First-principles data

## am-In$_2$O$_3$, O atom (bonded to 4 In; 3.69 Å from the defect) at interstitial H (charge +1; as a hydroxyl; nearest metals In at 2.6 Å, In at 2.6 Å, In at 2.6 Å, In at 2.7 Å and In at 2.8 Å)
HSE06 on r2SCAN geometries results
remark: such values missed their lab check; a learned potential made the glass
oxygen-17 quadrupolar coupling C_Q: -0.79 MHz

## gallium zinc oxide (amorphous, 1 Ga per 1 Zn), O atom (bonded to 3 Ga and 1 Zn at 1.85 to 2.18 Å), pristine structure from quench run 5
r2SCAN with semicore states results
remark: such values missed their lab check; a learned potential made the glass
oxygen-17 quadrupolar coupling C_Q: 3.17 MHz

## gallium zinc oxide (amorphous, 5 Ga per 1 Zn), O atom (bonded to 3 Ga at 1.81 to 1.88 Å) (the lower in coupling of 2 such), pristine structure from quench run 5
r2SCAN with semicore states results
remark: such values missed their lab check; a learned potential made the glass
oxygen-17 quadrupolar coupling C_Q: 4.82 MHz

## amorphous InGaZnO4 (cooled at 3 K/ps), O atom (bonded to 1 In, 1 Ga and 2 Zn at 1.80 to 2.16 Å), defect-free, quenched sample 6
LAK on r2SCAN geometries results
remark: such values missed their lab check; a learned potential made the glass
oxygen-17 quadrupolar coupling C_Q: -2.19 MHz

## a-InGaZnO (In:Ga:Zn = 1:4:1), O atom (bonded to 3 Ga; 2.73 Å from the defect) at an O vacancy (charge +2; the missing O was bonded to 2 Ga and 1 Zn; nearest metals Ga at 1.9 Å, Zn at 2.1 Å, Ga at 2.6 Å, Ga at 3.4 Å and Ga at 3.4 Å)
r2SCAN meta-GGA results
remark: such values missed their lab check; a learned potential made the glass; includes a lasting rearrangement of the glass
oxygen-17 quadrupolar coupling C_Q: 5.70 MHz
η$_Q$: 0.46

## indium zinc oxide (amorphous, 1 In per 2 Zn), O atom (bonded to 4 In; 3.72 Å from the defect) at interstitial H (charge -1; as H on metal; nearest metals Zn at 1.8 Å, In at 1.9 Å, In at 2.3 Å, Zn at 2.8 Å and Zn at 3.2 Å)
r2SCAN meta-GGA results
remark: such values missed their lab check; a learned potential made the glass; usually not the lowest form at this charge; includes a lasting rearrangement of the glass
oxygen-17 quadrupolar coupling C_Q: -0.63 MHz
η$_Q$: 0.65

## indium gallium oxide (amorphous, 3 In per 1 Ga), O atom (bonded to 2 In and 1 Ga; 3.23 Å from the defect) at an O vacancy holding one H (charge -1; as H on metal; the missing O was bonded to 2 In and 2 Ga; nearest metals Ga at 1.8 Å, In at 2.3 Å, In at 2.6 Å, Ga at 3.4 Å and Ga at 3.5 Å)
LAK on r2SCAN geometries results
remark: such values missed their lab check; a learned potential made the glass; the structure isn't a minimum in HSE06; it may ionize in a larger cell; metals trap two of the electrons, and in HSE06 such forms are almost never as stable as charge +1; includes a lasting rearrangement of the glass
oxygen-17 quadrupolar coupling C_Q: 5.91 MHz

## a-InGaZnO (In:Ga:Zn = 2:1:3), O atom (of a hydroxyl; neighbours Zn at 1.99 Å (which has 4 O), Zn at 2.02 Å (4 O), Zn at 2.02 Å (3 O); H at 1.001 Å; 1.0 Å from the defect) at interstitial H (charge -1; as a hydroxyl; nearest metals Zn at 2.1 Å, Zn at 2.3 Å, Zn at 2.4 Å, In at 2.5 Å and In at 2.7 Å)
HSE06 on r2SCAN geometries results
remark: such values missed their lab check; a learned potential made the glass; the structure isn't a minimum in HSE06; metals trap two of the electrons, and in HSE06 such forms are almost never as stable as charge +1; includes a lasting rearrangement of the glass
oxygen-17 quadrupolar coupling C_Q: -4.01 MHz
η$_Q$: 0.25